First-principles data

hydroxylated bixbyite In2O3(111), with 3.4 bridging OH per nm², etch step *In + *OH + HF(g) + HF(g) → *In-F + HF(g) + H2O(g) (HF turning OH into H2O, with a second HF as the proton's relay), 1.78 nm² cell by HSE06-D3(BJ)//r²SCAN+rVV10 (remark: not checked against measurements; includes a rearrangement after desorption) → energy required to desorb both gaseous products 1.87 eV
amorphous SiO2 (4.1 OH/nm²), etch step (*O)SiF3 + HF(g) + NH3(g) → *OH + NH3(g) + SiF4(g) (HF breaking the last Si-O back bond, with NH3 as the proton's relay; once the site has reacted with 2 HF), four-coordinate silicon site, initial bond distances 1.57, 1.57 and 1.57 Å to fluorine and 1.59 Å to oxygen, 1.45 nm² cell by rev-vdW-DF2//r²SCAN+rVV10 (remark: not checked against measurements; one patch of a glass that a learned potential made; one site of one small amorphous model; the surface is metastable, as it has a lower form) → E_des of both gaseous products 0.82 eV
sphalerite-type ZnS(110) with one H2S per topmost Zn, of which one third are split into SH and H, etch step *Zn + *SH + HCl(g) + H2O(g) → *Zn-Cl + H2O(g) + H2S(g) (HCl turning SH into H2S, with H2O as the proton's relay), in-plane supercell area: 1.22 nm2 by rev-vdW-DF2//r²SCAN+rVV10 (remark: not checked against measurements; includes a rearrangement after desorption; the reference surface relaxed to a lower form) → E_des of both gaseous products -0.05 eV
hydroxylated β-Ga2O3(010), with 5.8 terminal OH and 5.8 bridging OH per nm², etch step *Ga + *OH + HCl(g) + H2O(g) → *Ga-Cl + H2O(g) + H2O(g) (HCl turning OH into H2O, with H2O as the proton's relay), 1.37 nm² cell by RPBE//r²SCAN+rVV10 (remark: not checked against measurements; a better way to the gas may need less) → energy required to desorb both gaseous products 0.89 eV